Computed values

r²SCAN+rVV10 run on uncovered Ru(0001) surface, reaction Hf(NMe2)4 → Hf(NMe2)3* + NMe2* (dissociative adsorption), 1.01 nm² surface cell (remark: crowded by its periodic images) finished: zero-point correction to the activation barrier (from the adsorbed state) = -0.03 eV, zero-point correction to the transition-state energy (relative to the separated reactants) = -0.02 eV